First-principles data

1. Ca₃Al₂Se₆ (R3): r²SCAN E_f -1.57 eV per atom